{"compound": "Ta3W3Au2", "space_group": "R-3", "system": "2 + 2 superlattice", "method": "DFT-PBEsol", "K0 [GPa]": 248}
{"compound": "PrNi2In", "space_group": "Pmma", "method": "DFT-r2SCAN", "volume [A^3/atom]": 19}
{"compound": "monoclinic Cd2 Cs2 La1 S6 Sc1", "space_group": "C2/m, #12", "system": "superlattice period 1 + 1", "method": "DFT-r2SCAN", "median optical transition energy E_med [eV]": 6.119}
{"compound": "tetragonal Ge1 Ir2 Sc1", "space_group": "I4/mmm, #139", "method": "AM05", "density of states within about 0.4 eV of the Fermi energy [states/eV per atom]": 0.259}
{"compound": "Ti2SiGe", "space_group": "Pmc21", "system": "1 + 1 superlattice", "method": "optB86b-vdW", "remark": "doubtful: it includes the strain energy of another functional's geometry", "formation energy [eV/atom]": -0.7}
{"compound": "trigonal As2 Cu3 Y1", "space_group": "P-3m1, #164", "method": "DFT (LDA)", "formation energy [eV/atom]": -0.5}
{"compound": "monoclinic Co2 Sc1 Ti4 Y1", "space_group": "Pm, #6", "system": "superlattice period 1 + 1", "method": "optB88-vdW", "density of states within about 0.4 eV of the Fermi energy [states/eV per atom]": 1.278}
{"compound": "tetragonal Co1 Fe1 Ge2 Mn4", "space_group": "P-4m2, #115", "system": "superlattice period 1 + 1", "method": "DFT-r2SCAN", "remark": "doubtful: the run may have ended in a false, metastable or unconverged electronic or spin state", "density of states within about 0.4 eV of the Fermi energy [states/eV per atom]": 0.496, "maximum atom-resolved spin moment [μB]": 3.581}